First-principles data

hexagonal YPtP in P6̄m2, no. 187, Y-site Hf (Hf_{Y}), 1 in 12 | SevenNet-0 (machine-learned potential) | ΔE_sub: 0.93 eV
orthorhombic CoTeI in Pmmn, no. 59, 2D sheet, 2 layers | r2SCAN | DOS near EF (about ±0.2 eV): 0.324 states/eV per atom
tetragonal LaRu₂GeP in I4mm, no. 107 | r2SCAN | cell length a: 4.178 Å | lattice parameter c: 10.27 Å | ρ: 8.236 g/cm^3 | ⟨dNN⟩: 2.531 Å | shortest interatomic contact: 2.326 Å
hexagonal Ru₄Pt in P6₃/mmc, no. 194, (101̄0) surface plane, 9.4 Å film | HSE06 | electron work function: 4.95 eV
orthorhombic Hg₂Zn₃Se₄Te in Imm2, no. 44 | GAM (remark: doubtful: it includes the strain energy of another functional's geometry) | enthalpy of formation: -0.26 eV per atom
D022 vanadium trialuminide, (100) surface plane, 7.5 Å film | LDA | calculated VBM–CBM gap: 0.00 eV
monoclinic CoPt₂Ni₃ in Cm, no. 8, (010) surface plane, 3.9 Å film | r2SCAN+rVV10 (remark: doubtful: it includes the strain energy of another functional's geometry) | specific surface energy: 2.54 J/m²
rhombohedral Co₂PtNi₃ in R3̄m, no. 166 | PBEsol | lowest q = 0 optical phonon frequency ν_opt (minus sign if imaginary): 95.11 cm^-1
double perovskite Sr₂YSbO₆, (010) surface plane, 5.9 Å film | HISS+SOC | CBM depth below vacuum: 1.88 eV
cubic Pa₃P₄ in I4̄3d, no. 220, P-site Se (Se_{P}), 1 in 16 | OFR2 (remark: doubtful: it includes the strain energy of another functional's geometry) | ΔE_sub: -0.19 eV
tetragonal Cd₃Zn₂S₃Te₂ in I4̄m2, no. 119, neutral vacancy on the Cd sublattice (V_{Cd}) (next to 4 S), 30-atom cell, from the pure elements | r2SCAN+rVV10 | formation enthalpy: 3.72 eV
thortveitite-type manganese(II) diarsenate | PBEsol (remark: not the ground state) | net magnetization: 0.91 Bohr magnetons per atom